Computed values

* ordered Zr$_{0.5}$Ti$_{0.5}$TaSi [P4mm, #99]: HSE volume per atom 17.3 A^3/atom
* ordered Cd$_{0.2}$Hg$_{0.8}$Se [I$\bar{4}$m2, #119]: Stillinger-Weber (force field) volume per atom 28.1 A^3/atom